First-principles data

* (Zn, Mo)-codoped w-AlN with Zn on 6.25% and Mo on 2.08% of cation sites, zero pressure, one Al44Zn3MoN48 SQS: PBEsol (remark: the same calculation in r2SCAN+rVV10 missed its lab check) ε∞,⊥ 4.93, ε∞ (E ∥ c) 5.33
* wurtzite ZnO, (0001) film at +1% biaxial strain: PBEsol (remark: the same calculation in r2SCAN+rVV10 missed its lab check) ε∞,⊥ 5.29, ε∞ (E ∥ c) 5.29
* wurtzite AlN with Zn on 12.5% of the cation sites and compensating vacancies on 4.17% of the N sites, zero pressure, one Al42Zn6N46 SQS: r²SCAN (remark: the same calculation in r2SCAN+rVV10 missed its lab check) ε∞,⊥ 4.44, ε∞ (E ∥ c) 4.69
* wurtzite ZnO with Li on 8.33% of the cation sites and Sc on 8.33% of the cation sites, stress-free, one quasi-random Zn40Li4Sc4O48 cell: PBEsol (remark: the same calculation in r2SCAN+rVV10 missed its lab check) ε∞,⊥ 4.65, ε∞ (E ∥ c) 4.71
* Sc-doped wurtzite GaN with Sc on 50% of cation sites, (0001) film, -3% biaxial strain, one Ga24Sc24N48 SQS: r²SCAN (remark: the same calculation in r2SCAN+rVV10 missed its lab check) ε∞,⊥ 5.79, ε∞ (E ∥ c) 5.99
* (Li, Ti)-codoped w-AlN with Li on 4.17% and Ti on 8.33% of cation sites, zero pressure, one Al42Ti4Li2N48 SQS: HSE06 (remark: the same calculation in r2SCAN+rVV10 missed its lab check) ε∞,⊥ 4.43, ε∞ (E ∥ c) 4.65
* Mg-doped wurtzite ZnO with Mg on 8.33% of cation sites, zero pressure, one Zn44Mg4O48 SQS: r2SCAN+rVV10 (remark: this method missed its lab check) ε∞,⊥ 4.16, ε∞ (E ∥ c) 4.23
* wurtzite AlN with Gd on 16.7% of the cation sites, (0001) film at 0% biaxial strain, one quasi-random Al40Gd8N48 cell: LDA (remark: the same calculation in r2SCAN+rVV10 missed its lab check) ε∞,⊥ 5.21, ε∞ (E ∥ c) 5.35